Calculated properties

According to WC, CsKBrI (P4mm) (remark: doubtful) has a hole conductivity effective mass (directional harmonic mean) of 1.416 m₀.
According to r2SCAN meta-GGA, Hg2SeTe (R3m) has an average volume per atom of 33 Å^3/atom.
According to DFT-LDA, CuSbF4 (Cmmm) (at 6 GPa) has an average volume per atom of 13 Å^3/atom.
At the DFT (PBE) level, Ga5P3As2 (R3m) (ε_biax = -2.25% in the (0001) plane, all other strains zero) shows an elastic strain energy of 13.69 meV atom⁻¹ and a mean in-plane stress σ∥ (positive = tensile) of -4.505 GPa.